First-principles data

At the HSE06 level, a neutral missing Sr atom (VSr) in Ga₂AuRhSr (No. 129) (30-atom supercell) shows a density of electronic states g(E) within roughly 0.4 eV on either side of the Fermi level of 0.334 states/eV per atom. According to rVV10, GeS (No. 38) has a density of electronic states g(E) within roughly 0.4 eV on either side of the Fermi level of 0.068 states/eV per atom. At the LDA level, Hf2CoNiSi2 (R3m) shows a density of electronic states g(E) within roughly 0.4 eV on either side of the Fermi level of 1.061 states/eV per atom, a spin polarization near the Fermi level of -0.57 % and a maximum atom-resolved spin moment of 0.021 Bohr magnetons. According to PBEsol, Mn replacing Ni (MnNi) in Ni₃Sc₃Mg₂ (No. 193) (1 of 12 replaced) has a density of electronic states g(E) within roughly 0.4 eV on either side of the Fermi level of 0.843 states/eV per atom, a spin polarization near the Fermi level of -6.10 %, a cell spin magnetic moment of 2.069 Bohr magnetons and a maximum atom-resolved spin moment of 2.673 Bohr magnetons. At the r2SCAN level, P replacing As (PAs) in Rh₂Ca₂As (No. 2) (1 of 6 replaced) shows a density of electronic states g(E) within roughly 0.4 eV on either side of the Fermi level of 0.315 states/eV per atom. According to HSE06, In replacing Ge (InGe) in Pt₄GeSi (No. 123) (1 of 4 replaced) has a density of electronic states g(E) within roughly 0.4 eV on either side of the Fermi level of 0.239 states/eV per atom. According to MS-PBEl, a neutral Pd-on-Ge antisite (next to 3 Nb and 6 Pd) in NbPdGe (P-62m) (27-atom cell) has a density of electronic states g(E) within roughly 0.4 eV on either side of the Fermi level of 0.632 states/eV per atom. At the r2SCAN+SOC level, Se replacing Te (SeTe) in Pd₇MgAs₂Te₂ (No. 139) (1 of 4 replaced) shows a density of electronic states g(E) within roughly 0.4 eV on either side of the Fermi level of 0.397 states/eV per atom. At the HISS level, Mo₂WTaSe₈ (No. 8) shows a density of electronic states g(E) within roughly 0.4 eV on either side of the Fermi level of 0.211 states/eV per atom. At the PBEsol level, Zr replacing Sr (ZrSr) in Sn₄Cu₃PdSr₂ (No. 21) (1 of 6 replaced) shows a density of electronic states g(E) within roughly 0.4 eV on either side of the Fermi level of 0.436 states/eV per atom. At the HSE06 level, Sr2AgCu3Sb4 (P-4m2) shows a density of electronic states g(E) within roughly 0.4 eV on either side of the Fermi level of 0.267 states/eV per atom. At the HSE06 level, a neutral Pd-on-Ga antisite in Y2PdGa (Fm-3m) (32-atom cell) shows a density of electronic states g(E) within roughly 0.4 eV on either side of the Fermi level of 0.463 states/eV per atom. According to r2SCAN, a neutral missing Y atom (VY) in Al₂GaPt₄Y (No. 166) (32-atom supercell) has a density of electronic states g(E) within roughly 0.4 eV on either side of the Fermi level of 0.314 states/eV per atom. According to mBEEF, a neutral Zn-on-Bi antisite (ZnBi) in Bi₂ZnSc₆ (No. 189) (27-atom supercell) has a density of electronic states g(E) within roughly 0.4 eV on either side of the Fermi level of 1.255 states/eV per atom. At the r2SCAN level, TaWCo9Cu (R3m) shows a density of electronic states g(E) within roughly 0.4 eV on either side of the Fermi level of 0.741 states/eV per atom, a spin polarization near the Fermi level of -61.08 % and a maximum atom-resolved spin moment of 1.631 Bohr magnetons. According to PBEsol, a neutral missing Pd atom (Va(Pd)) (site 1 of 4) in Pd₉VTi₂ (No. 123) (48-atom supercell) has a density of electronic states g(E) within roughly 0.4 eV on either side of the Fermi level of 0.683 states/eV per atom, a spin polarization near the Fermi level of 50.91 %, a cell spin magnetic moment of 5.699 Bohr magnetons and a maximum atom-resolved spin moment of 1.500 Bohr magnetons. At the PBEsol level, Tl replacing Al (TlAl) (site 2 of 2) in Al₃InSc₁₂ (No. 123) (1 of 6 replaced) shows a density of electronic states g(E) within roughly 0.4 eV on either side of the Fermi level of 1.334 states/eV per atom. According to r2SCAN, a neutral B interstitial in SrRhSn (P4/nmm) (24-atom cell) has a density of electronic states g(E) within roughly 0.4 eV on either side of the Fermi level of 0.731 states/eV per atom. According to LDA, VMoNi8 (P4/m) has a density of electronic states g(E) within roughly 0.4 eV on either side of the Fermi level of 1.211 states/eV per atom. At the SCAN+rVV10 level, a neutral missing vanadium atom (Va(V)) (site 2 of 2) in V₂NbTa₃C₆ (No. 99) (48-atom supercell) shows a density of electronic states g(E) within roughly 0.4 eV on either side of the Fermi level of 0.362 states/eV per atom. According to HSE06, Pt substituting for Ni in MoNi2 (P6/mmm) (1 in 24) has a density of electronic states g(E) within roughly 0.4 eV on either side of the Fermi level of 0.622 states/eV per atom. According to r2SCAN+rVV10, Cr replacing W (CrW) in hexagonal W₂N₃ (1 of 16 replaced) has a density of electronic states g(E) within roughly 0.4 eV on either side of the Fermi level of 0.374 states/eV per atom. At the HSE06 level, Cu₃SbTe₄ (No. 121) shows a density of electronic states g(E) within roughly 0.4 eV on either side of the Fermi level of 0.174 states/eV per atom. At the optB88-vdW level, In substituting for Al in VMoMnFeAl (R3m) (1 in 7) shows a density of electronic states g(E) within roughly 0.4 eV on either side of the Fermi level of 0.698 states/eV per atom. According to HSE12, a neutral Ta-on-Mo antisite (TaMo) (next to 8 Mo) in Mo₅Ta₃ (No. 229) (32-atom supercell) has a density of electronic states g(E) within roughly 0.4 eV on either side of the Fermi level of 0.476 states/eV per atom. At the r2SCAN level, Hf replacing Nb (HfNb) in NiNbB (No. 189) (1 of 9 replaced) (remark: doubtful: the average over energy may be far from the value at the Fermi level itself, and can even change the other way) shows a density of electronic states g(E) within roughly 0.4 eV on either side of the Fermi level of 0.583 states/eV per atom. According to PBEsol, O substituting for C in La3Rh2C2N3 (I4/mmm) (1 in 10) has a density of electronic states g(E) within roughly 0.4 eV on either side of the Fermi level of 0.282 states/eV per atom. According to PBEsol, Fe replacing Al (FeAl) (next to 6 Al, 1 Co, 1 Cu and 3 Rh) in Al₆Cu₂CoRh (No. 156) (1 of 18 replaced) has a density of electronic states g(E) within roughly 0.4 eV on either side of the Fermi level of 0.417 states/eV per atom, a spin polarization near the Fermi level of -9.09 %, a cell spin magnetic moment of 3.499 Bohr magnetons and a maximum atom-resolved spin moment of 2.882 Bohr magnetons. At the PBEsol level, Pt2SnBi (P-6m2) shows a density of electronic states g(E) within roughly 0.4 eV on either side of the Fermi level of 0.428 states/eV per atom. According to LDA, NiPd2Zn3 (P4/mmm) has a density of electronic states g(E) within roughly 0.4 eV on either side of the Fermi level of 0.302 states/eV per atom. According to PBEsol, Al replacing Fe (AlFe) in FeZr₃N (No. 63) (1 of 6 replaced) has a density of electronic states g(E) within roughly 0.4 eV on either side of the Fermi level of 0.768 states/eV per atom. According to PBEsol, RuTi₂Sr₃O₉ (No. 164) has a density of electronic states g(E) within roughly 0.4 eV on either side of the Fermi level of 0.222 states/eV per atom, a spin polarization near the Fermi level of -30.59 % and a maximum atom-resolved spin moment of 1.135 Bohr magnetons.